* intermetallic Ca3Mg3In2Ga, (10-10)-cut slab, ca. 14 Å thick, in the ordered crystal's own setting, outermost Ca sites occupied by Li: WC (remark: doubtful) density of states within about 0.2 eV of the Fermi level 0.481 states/eV per atom
* NdZnAsO in P4/nmm, (100) surface, 8.0 Å film: PBEsol ionization energy 3.8 eV
* barium scandium copper telluride (BaScCuTe3) in #63: MACE-MPA-0 (machine-learned potential) formation energy -1.2 eV/atom
* Sn6TeS8 in #8: r²SCAN+rVV10 density 5.009 g/cm³, mean distance to the nearest neighbour 2.647 Å, lattice constant a 6.759 Å, lattice constant b 11.72 Å, lattice constant c 9.455 Å, β of the conventional cell 103.9 °
* intermetallic Y3CoAl3Sn2 in #157, neutral Co-on-Y antisite (Co(Y)), relative to the pure elements, supercell of 27 atoms: PET-OMat-S (machine-learned potential) formation energy 3.3 eV
* iron niobium oxide (Fe2Nb2O7) in #12, (010) slab, 4.0 Å thick film: HSE06 (remark: doubtful: this k-mesh is coarse for a metal) ionization energy 6.2 eV
* strontium chloride (SrCl4) in #2, I on the Cl site (I(Cl)) (site 3 of 4), 1 of 24 replaced: WC substitution energy -0.3 eV
* intermetallic Fe4Co in #69: HSEsol density of states within about 0.2 eV of the Fermi level 0.416 states/eV per atom, spin polarisation near the Fermi level -51.94 %, largest spin moment on one atom 2.994 μB
* intermetallic TaCu5 in #123, (101) slab, 10.5 Å thick film: PBEsol surface energy 2.1 J/m2
* Si3Ge2Sn in Cm: PBEsol elastic Debye temperature 394.6 K
* intermetallic RhPt8Pd2 in #12, (100) slab, 6.8 Å thick film: WC density of states within about 0.2 eV of the Fermi level 1.780 states/eV per atom
* platinum copper antimonide (Pt6Cu5Sb), (001)-cut slab, ca. 12 Å thick, in the ordered crystal's own setting, outermost Cu sites occupied by Au: HSE12 density of states within about 0.2 eV of the Fermi level 0.275 states/eV per atom
* hafnium zirconium carbide (Hf2Zr5C7) in #166: r2SCAN density of states within about 0.4 eV of the Fermi level 0.137 states/eV per atom
* LuZn2 in Imma: PET-OMAD-S (machine-learned potential) formation energy -0.4 eV/atom
* Mn5FeGeGa in Amm2: SevenNet-0 (machine-learned potential) formation energy -0.1 eV/atom
* tin silicide (Sn3Si7) in #44, neutral vacant Sn site (Va(Sn)) (site 1 of 3), Sn-rich case, periodic cell with 30 atoms: r2SCAN formation energy 0.2 eV
* intermetallic Ru3Rh2CoAl6 in #71, (001) slab, 12.5 Å thick film: WC density of states within about 0.2 eV of the Fermi level 0.544 states/eV per atom
* yttrium indium selenide (Y4InSe3) in #139, (100) slab, 14.5 Å thick film: r2SCAN mean distance to the nearest neighbour 2.882 Å, distance between the film's outermost nuclei 12.35 Å, shortest distance between two atoms 2.789 Å
* Mg2Sc2Au2AgZn in #115, neutral Sc-on-Ag antisite (Sc(Ag)), relative to the pure elements, supercell of 32 atoms: r2SCAN formation energy 0.8 eV
* Sc5RuAu4 in P4/mmm, (101) surface, 12.9 Å film: r²SCAN+SOC work function 3.6 eV
* intermetallic Zr4GaCo in #97: PBEsol (remark: doubtful: the cell and its end members may not have kept one structure) energy of mixing from Zr2Co and Zr2Ga in the I4/mcm structure 45.52 meV/atom
* GaBPAs in R3m, Sn substituting for Ga, under -1.2% of biaxial strain in the (0001) plane (on the ordered crystal's own axes), 1 in 7: LAK (remark: doubtful: it includes the strain energy of another functional's geometry) substitution energy 2.8 eV
* La3RhAu in Cmcm, (110) surface, 11.7 Å film: r²SCAN+SOC density of states within about 0.2 eV of the Fermi level 1.009 states/eV per atom
* intermetallic Y2MnGa3 in #194: TM (remark: doubtful: it includes the strain energy of another functional's geometry) formation energy -0.6 eV/atom